Computed values

According to PBE0, rhombohedral As3Ga7N2P2 (space group R3m) (+1.5% (0001) biaxial strain) (remark: doubtful: the k-points may have missed a band edge, or a crossing of bands) has a theoretical Eg (direct) of 0.353 eV.
According to BLYP, SrW2O6 (space group C2/m) (-1.5% biaxial strain in the (001) plane, other dimensions held) has a theoretical Eg (direct) of 1.357 eV.
At the HSE06 level, rhombohedral Cd2SnTe5Zn2 (space group R3m) shows a theoretical Eg (direct) of 1.433 eV.
At the r2SCAN0 level, tetragonal Cu2GeTe4Zn (space group I-42m) shows a theoretical Eg (direct) of 1.228 eV.
At the ωB97X level, tetragonal Ga4NP3 (space group P-4m2) shows a theoretical Eg (direct) of 5.896 eV.
At the HSE06 level, trigonal ordered Mg0.25Zn0.75Se0.75Te0.25 (space group P3m1) (+0.5% (11-20) biaxial strain) shows a theoretical Eg (direct) of 1.461 eV, an energy difference ΔE with respect to the unstrained lattice of 0.383 meV atom⁻¹ and an average in-plane normal stress (+ tensile, − compressive) of 0.481 GPa.
At the PBE0 level, orthorhombic AlNa3P2 (space group Ibam) shows a theoretical Eg (direct) of 2.970 eV.
At the HSE06 level, Cu3TaS3Te (space group R3m) (+1.12% shear strain between [0001] and [1-100]) shows a theoretical Eg (direct) of 3.103 eV, an energy difference ΔE with respect to the unstrained lattice of 0.259 meV atom⁻¹ and a stress in shear of 0.323 GPa.
At the HSE06 level, tetragonal Cl2F4Rb2S (space group I4/m) shows a theoretical Eg (direct) of 3.094 eV and a hole effective mass mh* harmonically averaged over directions of 2.198 m_0.
According to r2SCAN+rVV10, 2H-Se2W (space group P6_3/mmc) has a theoretical Eg (direct) of 1.613 eV. In the lab, Se2W (P63/mmc) shows a smallest direct gap of 1.73 eV (2H).
According to TPSSh, orthorhombic ordered In0.8Al0.2P0.8As0.2 (space group Imm2) has a theoretical Eg (direct) of 1.397 eV.
At the r²SCAN level, orthorhombic CdMg2O3 (space group Pmmm) (lattice parameters set to Mg2ZnO3 values) shows a theoretical Eg (direct) of 3.068 eV.
According to DD-RSH-CAM, monoclinic AuKRbSb (space group P2_1/m) has a theoretical Eg (direct) of 1.900 eV.
At the HSE06 level, Li3Ti3Ir3SnSi2 (space group Imm2) (+0.75% biaxial strain in the (100) plane) shows a theoretical Eg (direct) of 1.883 eV, an energy difference ΔE with respect to the unstrained lattice of 1.766 meV atom⁻¹ and an average in-plane normal stress (+ tensile, − compressive) of 2.693 GPa.
At the DD-r2SCANH level, rhombohedral P (space group R-3m) (at 6 GPa) shows a theoretical Eg (direct) of 1.712 eV. In experiments on P (black phosphorus, Cmce) at ambient pressure, the band gap is 0.3 eV (direct).
According to r²SCAN, Na2LiN9 (space group C2/m) has a theoretical Eg (direct) of 4.606 eV.
At the HSE06 level, trigonal ordered Cd0.2Zn0.8Te (space group P3m1) (-1% (0001) biaxial strain) shows a theoretical Eg (direct) of 1.831 eV.
According to AM05, trigonal GaO3Si (space group P-31m) ([0001], [11-20] shear strain component = +2.25%) has a theoretical Eg (direct) of 3.890 eV.
At the r²SCAN level, monoclinic ordered Zn1.5Cd0.5OS (space group C2) (+2% (001) biaxial strain) shows a theoretical Eg (direct) of 1.306 eV.
At the BLYP level, Cs2LiIrO6 (space group Fm-3m) shows a theoretical Eg (direct) of 0.642 eV.
According to HSE06, rhombohedral AgF6Na (space group R-3) has a theoretical Eg (direct) of 3.693 eV.
At the DD-PBE0 level, trigonal La3Se6Y (space group P3m1) shows a theoretical Eg (direct) of 2.611 eV.
At the WC level, K2S (space group Fm-3m) (+3% uniaxial strain along [111], other dimensions held) shows a theoretical Eg (direct) of 2.525 eV.
At the mBEEF level, orthorhombic CsHO (space group Cmc2_1) shows a theoretical Eg (direct) of 4.347 eV.